Simulation summary

Crystal; Symmetry; System; Theory; Calculated band gap [eV]; experiment
(100) AcZnPO surface; No. 129; 14.3 Å thin film; DFT-HSE06; 1.71; -
Mg6In2Ga; No. 71; -; DFT-r2SCAN; 0.00; -
AgBrCl; No. 8; ultrathin sheet, number of layers: 2; HSE06+D3(BJ); 0.00; -
RbNaPb2As2; No. 156; -; r2SCAN+rVV10; 0.42; -
PbS; No. 11; -; EV93; 0.87; PbS (Fm-3m): band gap = 0.4 eV (298 K)
ZrMo2O8; No. 12; -; optB88-vdW; 2.85; -
Ge2SeTe; No. 26; ultrathin sheet, 1 monolayer; DFT (LDA); 0.90; -
(110) Pd8Sn surface; No. 139; 17.6 Å thin film; DFT-r2SCAN; 0.00; -
AlGeSe; No. 12; -; HSE06+D3(BJ); 1.43; -
(110) V3PN surface; No. 63; 11.7 Å thin film; DFT-HSE06; 0.00; bulk V3PN (filled Re3B type, Cmcm): band gap = 0 eV (a metal, no gap)
IrRh2Pt; P4/mmm; (110) surface, 9.6 Å film; DFT-r2SCAN; 0.00; -
CrPt3; P63/mmc; (0001) surface, 6.7 Å film; PBEsol+DMFT; 0.00; -